At the r2SCAN level, an O atom (bonded to 1 Ga and 2 Zn; 3.47 Å from the defect) at an O vacancy holding two H (charge +2; as one H on metal and a hydroxyl; the missing O was bonded to 1 Ga and 3 Zn; nearest metals Zn at 1.8 Å, Zn at 1.9 Å, Zn at 2.7 Å, Ga at 3.1 Å and In at 3.4 Å) in glassy InGaZnO4 (remark: such values missed their lab check; a learned potential made the glass) shows a C_Q(¹⁷O) of -3.21 MHz and an asymmetry η_Q of the quadrupole coupling tensor of 0.86.